At the DFT (PBEsol) level, Sc-doped wurtzite AlN with Sc on 8.33% of cation sites ((0001) film, biaxial strain ε = +3%, one Al44Sc4N48 quasirandom cell, no domain walls) (remark: not checked against measurements) shows a C11 of 310 GPa, a C12 of 107 GPa, a C13 of 113 GPa, a C33 of 216 GPa and a C44 of 119 GPa.

At the DFT (PBEsol) level, wz-ZnO with Al and compensating vacancies on 8.33% and 4.17% of the cation lattice sites, respectively (no applied stress, one SQS realization with cell contents Zn42Al4O48, uniformly poled (one domain)) (remark: not checked against measurements) shows a C11 of 186 GPa, a C12 of 108 GPa, a C13 of 95 GPa, a C33 of 194 GPa and a C44 of 36 GPa.

According to HSE06 hybrid DFT, Sr and Hf co-doped wurtzite AlN (25% and 25% of cation sites, respectively) (no applied stress, one SQS realization with cell contents Al24Sr12Hf12N48, uniformly poled (one domain)) (remark: not checked against measurements) has a C11 of 209 GPa, a C12 of 111 GPa, a C13 of 100 GPa, a C33 of 158 GPa and a C44 of 67 GPa.

At the r2SCAN meta-GGA level, La-doped wurtzite Al0.67Sc0.33N with La on 16.7% of cation sites ((0001) film, biaxial strain ε = +1%, one Al24Sc16La8N48 quasirandom cell, no domain walls) (remark: not checked against measurements) shows a C11 of 206 GPa, a C12 of 119 GPa, a C13 of 112 GPa, a C33 of 189 GPa and a C44 of 76 GPa.

At the DFT (PBEsol) level, oxygen-deficient ferroelectric o-phase ZrO2 (Pca2_1), uncompensated, O-site vacancy fraction 3.12% (monodomain (001) film under -2% biaxial epitaxial strain, Zr32O62 cell, long axis along 1, polarization (relative to fluorite) along 3) (remark: not checked against measurements) shows a C11 of 415 GPa, a C22 of 363 GPa, a C33 of 358 GPa, a C23 of 135 GPa, a C13 of 134 GPa and a C12 of 192 GPa.

At the DFT-LDA level, ZrO2 in the polar orthorhombic Pca2_1 structure with Ce replacing 12.5% of the cations, the dopants filling adjacent (001) cation planes of the polar phase in turn (mechanically free, Zr28Ce4O64 cell, monodomain, long axis as 1, polarization as 3, sign of P taken from the fluorite reference) (remark: not checked against measurements) shows a C11 of 373 GPa, a C22 of 394 GPa, a C33 of 379 GPa, a C23 of 143 GPa, a C13 of 136 GPa and a C12 of 165 GPa.

At the DFT-LDA level, vacancy-compensated Sc-doped Pca2₁ ZrO2, Sc on 6.25% of cation sites and vacancies on 1.56% of O sites (biaxially strained (0%) (001) film, one Zr30Sc2O63 special quasi-random supercell, monodomain state, direction 1 the long axis and direction 3 the polar axis, with P measured from fluorite) (remark: not checked against measurements) shows a C11 of 387 GPa, a C22 of 386 GPa, a C33 of 379 GPa, a C23 of 134 GPa, a C13 of 129 GPa and a C12 of 163 GPa.

At the DFT (PBEsol) level, Pca2₁ HfO2 with La on 6.25% and Nb on 6.25% of the cation sites (biaxially strained (0%) (001) film, one Hf28La2Nb2O64 special quasi-random supercell, monodomain state, direction 1 the long axis and direction 3 the polar axis, with P measured from fluorite) (remark: not checked against measurements) shows a C11 of 351 GPa, a C22 of 381 GPa, a C33 of 366 GPa, a C23 of 132 GPa, a C13 of 111 GPa and a C12 of 142 GPa.

At the DFT-LDA level, wurtzite AlN with Mg on 8.33% of the cation sites and Si on 8.33% of the cation sites ((0001) film at -1% biaxial strain, one quasi-random Al40Mg4Si4N48 cell, single domain) (remark: not checked against measurements) shows a C11 of 398 GPa, a C12 of 154 GPa, a C13 of 113 GPa, a C33 of 379 GPa and a C44 of 106 GPa.

According to HSE06 hybrid DFT, wurtzite AlN doped with 8.33% In on the cation sites, with the dopants aligned in continuous columns along the c axis (variable-cell relaxation to zero stress, Al44In4N48 supercell, single-domain state) (remark: not checked against measurements) has a C11 of 386 GPa, a C12 of 138 GPa, a C13 of 107 GPa, a C33 of 374 GPa and a C44 of 114 GPa.

At the r2SCAN meta-GGA level, Mg and Si co-doped wurtzite AlN (16.7% and 16.7% of cation sites, respectively) ((0001) film, biaxial strain ε = +2%, one Al32Mg8Si8N48 quasirandom cell, no domain walls) (remark: not checked against measurements) shows a C11 of 336 GPa, a C12 of 102 GPa, a C13 of 101 GPa, a C33 of 294 GPa and a C44 of 120 GPa.

According to DFT (PBEsol), wurtzite GaN with Zn on 16.7% of the cation sites and Ta on 8.33% of the cation sites (stress-free, one quasi-random Ga36Zn8Ta4N48 cell, single domain) (remark: not checked against measurements) has a C11 of 303 GPa, a C12 of 127 GPa, a C13 of 100 GPa, a C33 of 324 GPa and a C44 of 77 GPa.

At the r2SCAN meta-GGA level, Y-doped wurtzite Al0.67Sc0.33N with Y on 8.33% of cation sites ((0001) film, biaxial strain ε = +3%, one Al28Sc16Y4N48 quasirandom cell, no domain walls) (remark: not checked against measurements) shows a C11 of 257 GPa, a C12 of 131 GPa, a C13 of 126 GPa, a C33 of 138 GPa and a C44 of 117 GPa.

At the DFT-LDA level, wurtzite Al0.75Sc0.25N in which Be replaces 4.17% of the cations and O replaces 4.17% of the anions (no applied stress, one SQS realization with cell contents Al34Sc12Be2N46O2, uniformly poled (one domain)) (remark: not checked against measurements) shows a C11 of 312 GPa, a C12 of 148 GPa, a C13 of 132 GPa, a C33 of 221 GPa and a C44 of 102 GPa.

According to DFT-LDA, vacancy-compensated Y-doped Pca2₁ ZrO2, Y on 6.25% of cation sites and vacancies on 1.56% of O sites (biaxially strained (+2%) (111) film, one Zr30Y2O63 special quasi-random supercell, monodomain state, direction 1 the long axis and direction 3 the polar axis, with P measured from fluorite) (remark: not checked against measurements) has a C11 of 328 GPa, a C22 of 372 GPa, a C33 of 368 GPa, a C23 of 122 GPa, a C13 of 104 GPa and a C12 of 129 GPa.

According to r2SCAN meta-GGA, Hf0.5Zr0.5O2 in the polar orthorhombic Pca2_1 structure with Ca replacing 3.12% of the cations and O vacancies on 1.56% (compensating) and 3.12% (uncompensated) of the O sites (zero stress, single Zr16Hf15CaO61 SQS, single domain, axis 1 ∥ long axis, axis 3 ∥ P (fluorite reference)) (remark: not checked against measurements) has a C11 of 359 GPa, a C22 of 385 GPa, a C33 of 381 GPa, a C23 of 128 GPa, a C13 of 111 GPa and a C12 of 139 GPa.